Computed values

1. *CH₃CH(CH₃)OH → *CH₃C(CH₃)OH + *H on Ir(111) predosed with chlorine to 7.8 atoms nm⁻², 1.03 nm² cell: harmonic transition-state theory on RPBE//rev-vdW-DF2 (remark: the layer rearranges into a higher form than its reference, and a lower one may exist; the barrier may be too high, as the path starts above the reactants' lowest state; the search may have missed a lower arrangement of the layer; the barrier may be too low, as DFT didn't follow the whole path; may be too fast, as any rise to the separated fragments isn't counted; the reactant is unbound in this method, so this means little) 200 °C forward rate constant, log10(k/s⁻¹) 5.7, 300 °C forward rate constant, log10(k/s⁻¹) 7.0, 400 °C forward rate constant, log10(k/s⁻¹) 7.9
2. hydroxylated monoclinic HfO₂(1̄11) with 2.3 terminal and 2.3 bridging OH/nm², reaction O-H* + CoCp(CO)2 → O-Co(CO)2* + CpH (first ligand exchange), 1.31 nm² cell: HSE06-D3(BJ)//r2SCAN+rVV10 (remark: r2SCAN+rVV10 missed its lab check on barriers; a spin crossing wasn't calculated; its electronic state is in doubt; the barrier may be largely the molecule's release from another site) E_act, greatest rise from an energy minimum to a first-order saddle point 1.38 eV, transition state energy with respect to the isolated reactants 0.32 eV, back-reaction barrier (largest minimum-to-saddle climb) 0.44 eV